Compound, Case, Theory, Remark, Stable charge across the gap of Ge [e]
Ge_db + Cl (site back-bonded to three Ge) near the interface of an Al2O3 film on a Ge(001) substrate, "0.3 Å below the upper Al2O3/Ge(001) interface (interface 1), in the Ge", HSE06, one site in one model; shallow levels aren't counted; a lower structure may be missing; the passivant also bonds to other atoms, 0.00